Simulation summary

Within PBEsol+DMFT, L12 Ti3Al [Pm-3m] is found to have a largest lasting moment of a d shell in the paramagnet of 0.225 μB, a largest instantaneous moment of a d shell of 1.678 μB and a mass enhancement of the quasiparticles of 1.265.
Within PBEsol+DMFT, tetragonal MnNi5 [P4/mmm, #123] (remark: not the ground state) is found to have a largest lasting moment of a d shell in the paramagnet of 3.283 μB and a largest instantaneous moment of a d shell of 3.501 μB.
Within PBEsol+DMFT, trigonal ZrW2Mo2C5 [P3m1, #156] (on the lattice of TaW2Mo2C5) is found to have a largest lasting moment of a d shell in the paramagnet of 0.000 μB, a largest instantaneous moment of a d shell of 1.704 μB and a mass enhancement of the quasiparticles of 1.018.
Within PBEsol+DMFT, elpasolite Cs2KCuF6 (-0.8% biaxial strain in the (111) plane) is found to have a largest lasting moment of a d shell in the paramagnet of 1.794 μB and a largest instantaneous moment of a d shell of 1.842 μB.
Within PBEsol+DMFT, MgRuNiAl [F-43m] is found to have a largest lasting moment of a d shell in the paramagnet of 0.079 μB, a largest instantaneous moment of a d shell of 1.328 μB and a mass enhancement of the quasiparticles of 1.230.
rhombohedral HgMn4S2Te3 [R3m, #160] (on the lattice of HgZn4S2Te3) was studied in PBEsol+DMFT, where its largest lasting moment of a d shell in the paramagnet equals 4.791 μB and its largest instantaneous moment of a d shell equals 4.813 μB.
Within PBEsol+DMFT, MgTiRhAl [F-43m] is found to have a largest lasting moment of a d shell in the paramagnet of 0.000 μB and a largest instantaneous moment of a d shell of 1.663 μB.
monoclinic TiNbVN3 [Cm, #8] was studied in PBEsol+DMFT, where its largest lasting moment of a d shell in the paramagnet equals 0.302 μB, its largest instantaneous moment of a d shell equals 1.707 μB and its mass enhancement of the quasiparticles equals 1.282.
Within PBEsol+DMFT, cubic ScFe [Pm-3m, #221] is found to have a largest lasting moment of a d shell in the paramagnet of 0.706 μB, a largest instantaneous moment of a d shell of 1.827 μB and a mass enhancement of the quasiparticles of 1.647.
cubic NaZrRhSn [F-43m, #216] was studied in PBEsol+DMFT, where its largest lasting moment of a d shell in the paramagnet equals 0.038 μB and its largest instantaneous moment of a d shell equals 1.190 μB.
Within PBEsol+DMFT, MgMoNi2C [P4/mmm] is found to have a largest lasting moment of a d shell in the paramagnet of 0.676 μB and a largest instantaneous moment of a d shell of 1.821 μB.
trigonal TiTa2SiC4 [P3m1, #156] was studied in PBEsol+DMFT, where its largest lasting moment of a d shell in the paramagnet equals 0.043 μB, its largest instantaneous moment of a d shell equals 1.460 μB and its mass enhancement of the quasiparticles equals 1.013.
CoNiZn2 [I4/mmm] was studied in PBEsol+DMFT, where its largest lasting moment of a d shell in the paramagnet equals 0.293 μB, its largest instantaneous moment of a d shell equals 1.352 μB and its mass enhancement of the quasiparticles equals 1.661.
Within PBEsol+DMFT, trigonal TiMoS3Se [P3m1, #156] is found to have a largest lasting moment of a d shell in the paramagnet of 0.041 μB, a largest instantaneous moment of a d shell of 1.750 μB and a mass enhancement of the quasiparticles of 1.093.
Within PBEsol+DMFT, ZrRh3 [R-3m] is found to have a largest lasting moment of a d shell in the paramagnet of 0.073 μB, a largest instantaneous moment of a d shell of 1.251 μB and a mass enhancement of the quasiparticles of 1.117.
cubic Ru7Co [Fm-3m, #225] was studied in PBEsol+DMFT, where its largest lasting moment of a d shell in the paramagnet equals 0.263 μB, its largest instantaneous moment of a d shell equals 1.591 μB and its mass enhancement of the quasiparticles equals 1.275.
monoclinic TiMo2CN2 [Cm, #8] was studied in PBEsol+DMFT, where its largest lasting moment of a d shell in the paramagnet equals 0.074 μB, its largest instantaneous moment of a d shell equals 1.678 μB and its mass enhancement of the quasiparticles equals 1.098.
cubic MgMnCr4Se8 [F-43m, #216] was studied in PBEsol+DMFT, where its largest lasting moment of a d shell in the paramagnet equals 4.749 μB and its largest instantaneous moment of a d shell equals 4.778 μB.
hexagonal iron germanide (+3% biaxial strain in the (10-10) plane) was studied in PBEsol+DMFT, where its largest lasting moment of a d shell in the paramagnet equals 1.634 μB and its largest instantaneous moment of a d shell equals 2.215 μB.
orthorhombic WMoIrAl [Pmmm, #47] was studied in PBEsol+DMFT, where its largest lasting moment of a d shell in the paramagnet equals 0.080 μB, its largest instantaneous moment of a d shell equals 1.708 μB and its mass enhancement of the quasiparticles equals 1.040.
hexagonal TiNbCAs [P-6m2, #187] was studied in PBEsol+DMFT, where its largest lasting moment of a d shell in the paramagnet equals 0.073 μB, its largest instantaneous moment of a d shell equals 1.693 μB and its mass enhancement of the quasiparticles equals 1.089.
rhombohedral CdHg2Mn2O5 [R3m, #160] (on the lattice of CdHg2Zn2O5) was studied in PBEsol+DMFT, where its largest lasting moment of a d shell in the paramagnet equals 4.771 μB and its largest instantaneous moment of a d shell equals 4.794 μB.
Within PBEsol+DMFT, TiAuAl [F-43m] is found to have a largest lasting moment of a d shell in the paramagnet of 0.016 μB and a largest instantaneous moment of a d shell of 1.638 μB.
C40 chromium disilicide [P6_222, #180] was studied in PBEsol+DMFT, where its largest lasting moment of a d shell in the paramagnet equals 0.044 μB and its largest instantaneous moment of a d shell equals 1.801 μB.
half-Heusler TiIrAs (at 2 GPa) was studied in PBEsol+DMFT, where its largest lasting moment of a d shell in the paramagnet equals 0.043 μB and its largest instantaneous moment of a d shell equals 1.540 μB.
Within PBEsol+DMFT, IrNiSi4 [R-3m] is found to have a largest lasting moment of a d shell in the paramagnet of 0.008 μB, a largest instantaneous moment of a d shell of 0.980 μB and a mass enhancement of the quasiparticles of 1.022.
Within PBEsol+DMFT, tetragonal NiPdSi4 [P4/mmm, #123] is found to have a largest lasting moment of a d shell in the paramagnet of 0.049 μB, a largest instantaneous moment of a d shell of 0.980 μB and a mass enhancement of the quasiparticles of 1.037.
Within PBEsol+DMFT, SrVNO2 [P4mm] is found to have a largest lasting moment of a d shell in the paramagnet of 0.042 μB and a largest instantaneous moment of a d shell of 1.509 μB.
Within PBEsol+DMFT, monoclinic HfVI6 [C2/m, #12] is found to have a largest lasting moment of a d shell in the paramagnet of 2.991 μB and a largest instantaneous moment of a d shell of 3.130 μB.
Within PBEsol+DMFT, tetragonal MnFe2Al3 [P4/mmm, #123] is found to have a largest lasting moment of a d shell in the paramagnet of 2.156 μB and a largest instantaneous moment of a d shell of 2.676 μB.
Within PBEsol+DMFT, cubic HfRuIrIn [F-43m, #216] is found to have a largest lasting moment of a d shell in the paramagnet of 0.032 μB, a largest instantaneous moment of a d shell of 1.429 μB and a mass enhancement of the quasiparticles of 1.097.
NbW2Mo [Fm-3m] was studied in PBEsol+DMFT, where its largest lasting moment of a d shell in the paramagnet equals 0.000 μB, its largest instantaneous moment of a d shell equals 1.736 μB and its mass enhancement of the quasiparticles equals 1.039.